Task: estimate the r2SCAN+D3(BJ)-ATM result for Ba$_{2}$CdTeO$_{6}$(110) surface (#225) (slab thickness = 5.9 Å).
Answer: surface energy 1.24 J/m²

Task: estimate the vdW-DF-C09 result for Ti$_{2}$Pt$_{2}$In(100) surface (#127) (slab thickness = 3.7 Å).
Answer: calculated band gap 0.00 eV

Task: estimate the DFT-LDA result for WMn$_{2}$Al(110) surface (#225) (slab thickness = 8.3 Å) (remark: doubtful: it includes the strain energy of another functional's geometry).
Answer: surface energy 3.26 J/m²

Task: estimate the r2SCAN+D3(BJ)-ATM result for TiSi$_{3}$C$_{4}$(010) surface (#8) (slab thickness = 7.8 Å).
Answer: ionization energy 4.98 eV

Q: What does DFT (PBEsol) give for Ni substituting for Pt in HfRhPtZn (I-4m2) (1 in 8)?
A: The substitution energy is 1.19 eV.

Experiment gives bulk CoGeTe (orthorhombic, Pbca) a band gap of 0.6 eV (approximate).
Task: estimate the r2SCAN meta-GGA result for the (001) surface of CoGeTe (Pbca) (16.5 Å film).
Answer: calculated band gap 0.32 eV

Q: What does DFT (PBEsol) give for Fe$_{7}$Ni$_{2}$(0001) surface (#164) (slab thickness = 14.6 Å)?
A: The surface energy is 3.05 J/m².

Q: What does PET-OMat-S (machine-learned potential) give for anti-ThCr2Si2-type Gd$_{2}$BiO$_{2}$(100) surface (slab thickness = 7.7 Å)?
A: The surface energy is 0.74 J/m².